Computed values

With DFT (r2SCAN), we obtain for SrCa2S3 (Immm) (at 300 K) a lattice thermal conductivity κ_L in the a direction of 10 W/(m K), a lattice thermal conductivity κ_l in the b direction of 10 W/(m K) and a κ_L along c of 7.8 W/(m K). Calculations on Y4GeO8 (Pnma) (at 600 K) with DFT (r2SCAN) yield a lattice thermal conductivity κ_L in the a direction of 1.6 W/(m K), a lattice thermal conductivity κ_l in the b direction of 2.3 W/(m K) and a κ_L along c of 2.0 W/(m K). With DFT (r2SCAN), we obtain for defect chalcopyrite ZnGa2S4 (I-4) (at 300 K) a κ_lat of 15 W/(m K), an isotopically pure κ_ph of 16 W/(m K), a phonon thermal conductivity for a grain size of 100 nm of 6.0 W/(m K), a phonon thermal diffusivity of 8.7 mm²/s, an isochoric volumetric heat capacity of 1.76 MJ/(m³ K) and a heat-capacity-weighted anharmonic phonon linewidth as a percentage of frequency of 0.84. With r2SCAN+rVV10, we obtain for Al₂Si₄O₁₀(O₂) (P1̄) (at 600 K) a κ_lat of 9.0 W/(m K), an isotopically pure κ_ph of 9.0 W/(m K), a phonon thermal conductivity for a grain size of 100 nm of 7.4 W/(m K), a phonon thermal diffusivity of 3.1 mm²/s, an isochoric volumetric heat capacity of 2.93 MJ/(m³ K) and a heat-capacity-weighted anharmonic phonon linewidth as a percentage of frequency of 2.4. Calculations on SrTiTeO₆ (P312) (at 300 K) with DFT (r2SCAN) yield a lattice thermal conductivity κ_L in the a direction of 6.9 W/(m K), a lattice thermal conductivity κ_l in the b direction of 6.9 W/(m K) and a κ_L along c of 4.0 W/(m K). With r2SCAN+rVV10, we obtain for Y₂SnSe₄ (C2/m) (at 300 K) a κ_lat of 1.1 W/(m K), an isotopically pure κ_ph of 1.1 W/(m K), a phonon thermal conductivity for a grain size of 100 nm of 0.91 W/(m K), a phonon thermal diffusivity of 0.80 mm²/s, an isochoric volumetric heat capacity of 1.37 MJ/(m³ K) and a heat-capacity-weighted anharmonic phonon linewidth as a percentage of frequency of 4.9. Calculations on BaV(SO4)2 (R-3) (at 600 K) with r2SCAN+U yield a lattice thermal conductivity κ_L in the a direction of 1.8 W/(m K), a lattice thermal conductivity κ_l in the b direction of 1.8 W/(m K) and a κ_L along c of 1.3 W/(m K). Calculations on Ga₃AlN₄ (Pm) (at 600 K) with DFT (r2SCAN) yield a κ_lat of 56 W/(m K), an isotopically pure κ_ph of 58 W/(m K), a phonon thermal conductivity for a grain size of 100 nm of 22 W/(m K), a phonon thermal diffusivity of 17 mm²/s, an isochoric volumetric heat capacity of 3.33 MJ/(m³ K) and a heat-capacity-weighted anharmonic phonon linewidth as a percentage of frequency of 0.73.